Simulation summary

## orthorhombic TaAu$_{5}$ (Amm2)
PET-OMAD-S (machine-learned potential) results
wavenumber of the lowest-lying optical phonon at the Brillouin zone centre (negative if imaginary): 37.98 cm⁻¹

## monoclinic Pb$_{6}$S$_{5}$ (C2/m)
GGA-PBEsol results
wavenumber of the lowest-lying optical phonon at the Brillouin zone centre (negative if imaginary): 31.22 cm⁻¹